DFT results

Compound	Symmetry	Case	Method	Remark	Surface energy [J/m2]
BaCa4Ge2N6	C2/m	(001) surface	r2SCAN	-	0.98
cubic perovskite CsCdBr3(210)	-	-	r2SCAN+rVV10	-	0.29
Mg3Rh3In(10-11)	R-3m	-	r2SCAN	-	1.44
La4Al4Ge6Si12O13(001)	Immm	-	r2SCAN	may be polar	1.38